PBE+D3(BJ) gives Cl3 Ga1 I3 Sb1 [P3] an electron effective mass of 0.76 m_e.
PBEsol+D3(BJ) predicts that natrite (Na$_2$CO$_3$) (-1.5% biaxial strain in the (001) plane) has an electron effective mass of 0.62 m_e.
SCAN predicts that Se1 Te1 Zn2 [Pm] (-2.25% biaxial strain in the (001) plane) has an electron effective mass of 0.11 m_e.
mBJ gives Ga2 In1 N3 [R3] an electron effective mass of 0.19 m_e.
PBE+D3(BJ) predicts that In4Al2P5Sb [Pm] (-4.5% uniaxial strain along [001]) has an electron effective mass of 0.11 m_e.
DFT-PBE gives Ge1 O4 Ti1 [P-42$_1$m] (+0.8% biaxial strain in the (001) plane) an electron effective mass of 1.45 m_e.
DFT (LDA) predicts that Mg5S4Te [I4/m] (remark: doubtful) has an electron effective mass of 0.30 m_e.
DFT-PBEsol gives Hf1 O6 Sr2 Zr1 [I4/m] (+0.8% biaxial strain in the (001) plane) an electron effective mass of 0.65 m_e.
DFT-PBE gives La1 O7 Si2 Y1 [C2] an electron effective mass of 0.56 m_e.
DFT-PBE predicts that AlGaP2 [P3m1] (+1% biaxial strain in the (0001) plane) has an electron effective mass of 0.15 m_e.
MS2 predicts that SiGe [C2/c] (at 1 GPa) (remark: doubtful) has an electron effective mass of 0.26 m_e.
GFN1-xTB (tight binding) gives C4 Si3 Zr1 [P3m1] (remark: doubtful) an electron effective mass of 2.29 m_e.
DFT (r2SCAN) predicts that FeOCl-type ZrNBr (remark: doubtful) has an electron effective mass of 0.51 m_e.
DFT-PBEsol gives Ge1 O4 Sn1 [Pnc2] (+3% biaxial strain in the (001) plane, other dimensions held) an electron effective mass of 0.13 m_e.
PBE+D3(BJ) gives Br2 Cl6 Ta1 Y1 [P1] an electron effective mass of 2.23 m_e.
DFT (r2SCAN) predicts that Ag3 O4 V1 [C2/c] (-1.5% biaxial strain in the (001) plane) (remark: doubtful) has an electron effective mass of 1.44 m_e.